Computed values

## SnGeP2 (space group I-42d)
r²SCAN results
remark: without LO-TO splitting
highest zone-center phonon: 353 cm⁻¹

## Sr₂IrCu (space group R3m)
HSE results
remark: without LO-TO splitting
highest zone-center phonon: 210 cm⁻¹